ScGe2InSe5 in P3m1, trigonal, keeping the ScGe2BiSe5 lattice by HSE12s -> density of states within about 0.2 eV of the Fermi level 0.279 states/eV per atom